formula, symmetry, case, functional, remark, result
missing O atom at the 180° domain boundary on (10-10) in wurtzite-phase ZnO, -, "IDB* (zigzag) domain wall, total defect charge q = +2, one per 201 Å² of wall area", r2SCAN on r2SCAN+rVV10 geometries, "not checked against measurements; uncorrected for its images' field, which can attract the wall", defect–domain-wall binding energy (positive = attractive) 0.270 eV; magnitude of ΔE between the domains on either side of the wall 0.002 eV
Ta(NH2)(HF)F2_ad on N-term. ε-TaN(10-11), -, -, rev-vdW-DF2, "some starts fell apart, so it may be short-lived", "d_min(Ta–N), adsorbate Ta to surface N 1.97 Å; minimum Ta-Ta bond length between adsorbate and surface 2.87 Å; d_min(F–Ta), adsorbate F to surface Ta 2.10 Å; d_min(N–Ta), adsorbate N to surface Ta 2.32 Å; longest Ta–F bond in the adsorbed species 2.31 Å; adsorbate F–H bond length 1.03 Å"
Al2O3, -, "recoiling O atom, corundum structure, bonded to 4 Al, 190-atom cell at 0 K, kicked about 3° off the line of one of its bonds, towards that neighbour, 3° from pointing at a bonded neighbour, 120° from the c axis, on a line that passes 0.1 Å from the Al atom 1.9 Å ahead, one trajectory after a recoil of 42.8 eV", PBEsol on r2SCAN geometries, not checked against measurements, stored energy of the relaxed damage 5.91 eV
[Ru(C6H6NO6)(H2O)2] dissolved in water, -, "octahedral, doublet, ligand bound by 1 amine N and 3 carboxyl O; ligand, in any protonation state: nitrilotriacetate", ωB97M-V/SMD//B3LYP-D4 with no outer waters, -, highest occupied MO energy -9.288 eV; E(LUMO) (may correspond to a diffuse state) -0.830 eV; implicit solvation energy -236.1 kJ/mol; net dipole moment 11.50 D
missing oxygen atom in an amorphous InGaZnO4 network quenched at 270 K/ps, -, "168-atom supercell, sample 7, EF at the CBM, referenced to ½O2", HSE06, a learned potential made the glass; not checked against measurements; corrected for the glass's own relaxation, minimum formation energy among the sites for charge +2 1.95 eV
polar orthorhombic ZrO2 (space group 29) with cation-site K at 6.25% and compensating O vacancies on 4.69% of the O sublattice, -, "mechanically free, single Zr30K2O61 SQS, monodomain, long axis as 1, polarization as 3, sign of P taken from the fluorite reference", r2SCAN, not checked against measurements; a more distorted form of the stress-free polar phase is lower, e33 piezoelectric coefficient -1.05 C m⁻²; e31 piezoelectric coefficient -1.43 C m⁻²; e32 piezoelectric coefficient -1.84 C m⁻²; e15 piezoelectric coefficient -0.25 C m⁻²; e24 piezoelectric coefficient 0.51 C m⁻²
second intermediate in the aqueous cleavage of the Si-N bond of Si(CH3)2(NH2)-NHSiH3 (a cluster model of SiCN) by acid hydrolysis with H3O⁺, -, "3 further explicit waters, etchant at 1 mol/L, associative path; at this point: adduct", ωB97M-V/SMD//B3LYP-D4, -, Wiberg bond index (WBI) for the Si-N bond to the departing group 0.38; IAO partial charge of the central Si 1.60 e; partial charge on the leaving nitrogen from intrinsic atomic orbital analysis -0.93 e; Wiberg bond order of the new Si–O bond 0.73
the reaction N(CH3)2* → CH3NCH2* + H* on Ir(111), -, -, rev-vdW-DF2, this method missed its lab check, barrier height from the adsorbed reactant to the transition state 0.39 eV
Ag grown pseudomorphically on Mg(0001), -, -, r2SCAN+rVV10, this method missed its lab check on wetting, "ΔE per atom for adding monolayer 1 from unstrained bulk metal (< 0 for wetting) 0.24 eV; energy cost per atom of growing monolayer 2 from strain-free bulk metal 0.14 eV; energy cost per atom of growing monolayer 3 from strain-free bulk metal 0.12 eV; Δγ for the first monolayer, bulk-metal reference 0.44 J m-2; Eb(1 ML) = (E_slab + N E_atom − EML/slab)/N 2.93 eV; burial energy per atom of the first monolayer, below the substrate's top layer -0.30 eV"
3C-SiC, F-43m, substitutional Sb on the C site, r2SCAN, -, "r_min(Sb–Si), charge state q = +1 2.30 Å; Sb displacement from the ideal lattice site, charge state +1 0.00 Å"
clean (110) facet of W, -, "reaction SiMe3(NEt2) → C7H18NSi* + H* (by C-H scission; SiMe3(NEt2) = (diethylamino)trimethylsilane), 1.13 nm² supercell", r2SCAN+rVV10, -, "qB(reacting W, TS) from Bader charge analysis 0.23 e; qB(reacting C, TS) from Bader charge analysis -0.99 e; qB(reacting H, TS) from Bader charge analysis -0.10 e"
interstitial H atom in the vicinity of the a-Al2O3/a-In3GaZn2O8 interface, -, "d = 2.3 Å from interface 1 into a-Al2O3, bonding: 1 O (q = +1), 1 Ga + 1 In (q = -1)", HSE06, one site in one model; one charge is only metastable; its depth differs with its charge; this method missed its lab check, "E(+1/-1) − EV, with EV of amorphous In3GaZn2O8 3.29 eV; (+1/-1) charge transition level below the CBM of amorphous In3GaZn2O8 -1.02 eV; E(+1/-1) − EV, with EV of amorphous Al2O3 3.23 eV; (+1/-1) charge transition level below the CBM of amorphous Al2O3 2.21 eV"
cubic aluminum phosphide AlP, F-43m, "Ti substituting for Al at an intrinsic stacking fault (ISF) on (111), charge state +1, relative to its bulk site on the lower-energy side of the polar fault", PBEsol on rescaled r2SCAN geometries (VASP), not checked against measurements; uncertain by about 0.005 eV from the potential step across the fault, segregation energy in a hexagonally stacked layer 0.4 Å from the fault centre towards the cation face 0.007 eV; relative defect energy ΔE at a hexagonal (h) site 2.8 Å from the fault mid-plane towards the anion-polar face 0.033 eV; segregation energy in a cubic-stacked layer 3.6 Å from the fault centre towards the cation face -0.004 eV
CH2C adsorbed on the Rh (111) facet, -, -, rev-vdW-DF2, this method missed its lab check, "formation energy (reference species: CH4(g), H2(g)) 1.59 eV"
monoclinic scandium aluminum nitride ScAl7N8, Cm, "interstitial Co, chemically ordered alloy", r2SCAN, -, "r_min(Co–N), charge state q = +3 1.93 Å; r_min(Co–N), charge state q = +2 1.93 Å; r_min(Co–N), charge state q = +1 1.99 Å; r_min(Co–N), charge state q = 0 1.85 Å; r_min(Co–N), charge state q = -1 1.88 Å"
reaction HI* → H* + I* on Al/Ni-terminated NiAl(110) precovered with 4.3 I per nm², -, surface cell area 0.94 nm², RPBE//rev-vdW-DF2, not checked against measurements, "surface reaction energy ΔE, each adsorbate in its own cell -0.66 eV"